Computed values

We ran r²SCAN on Cd4 S6 Se1 Zn3 in R3m, rhombohedral ((0001) biaxial strain, ε = -0.5%) and found that its frequency of the lowest Γ-point optical mode (negative values denote imaginary frequencies) is 24.01 cm-1.
When As1 Ga3 In1 N3 in Cm, monoclinic (under biaxial strain of +3% in the (010) plane, other dimensions fixed) is calculated with PET-OMat-S (machine-learned potential), the frequency of the lowest Γ-point optical mode (negative values denote imaginary frequencies) is 77.54 cm-1.
We ran PET-OMat-S (machine-learned potential) on P4 Sc3 V1 in P3m1, trigonal and found that its frequency of the lowest Γ-point optical mode (negative values denote imaginary frequencies) is 116.1 cm-1.
We ran GGA-PBEsol on Al2 N7 Sc2 Y3 in R3̄m, rhombohedral and found that its frequency of the lowest Γ-point optical mode (negative values denote imaginary frequencies) is 74.78 cm-1.